formula  system  functional  remark  segregation energy relative to the film centre, negative if favourable [eV per Sm]
a free-standing (101) film of 6 cation layers cut from tetragonal (P42/nmc) Hf0.5Zr0.5O2  indexed on a 3.6 × 3.6 × 5.2 Å cell, Hf and Zr in alternate planes, bare, doped with 2 Sm for Hf and 1 O vacancy per 45 Å² cell, dopants in the outermost cation layer  LDA on r2SCAN+rVV10 geometries  the same calculation in r2SCAN+rVV10 missed its lab check; the doped film is only metastable; the doped film is only metastable with the dopants in the middle; includes a rearrangement of a face with the dopants in the middle  -0.775